Computed values

According to BLYP, neutral V<sub>La</sub> in La1 N3 Zn3 (space group P6<sub>3</sub>/mmc, No. 194) (42-atom supercell, referenced to the pure elements) (remark: doubtful: it includes the strain energy of another functional's geometry) has a formation energy of 5.37 eV.
According to PBEsol, As5 Bi1 Y6 (space group C2/m, No. 12) has a density of states within about 0.4 eV of the Fermi level of 0.142 states/eV per atom.
At the r2SCAN+SOC level, the Sn2 Ta1(0001) surface (space group P6<sub>2</sub>22, No. 180) (film thickness 9.8 Å) shows a work function of 4.28 eV.
At the r2SCAN level, the In1 La6 Sn2(10-10) surface (space group P-62m, No. 189) (film thickness 15.0 Å) shows a surface energy of 0.85 J/m².